DFT results

## CoPt3Ni4 (Cm, monoclinic), Ga dopant on a Pt site (Ga(Pt)) (site 3 of 3), 1 in 12
PBEsol results
unit cell dimension a: 15.15 Å
cell parameter along the b axis: 3.692 Å
unit-cell edge length c: 3.596 Å
average distance from the dopant site to its 12 nearest neighbors: 2.567 Å
relative variation of the volume per atom: -0.603 %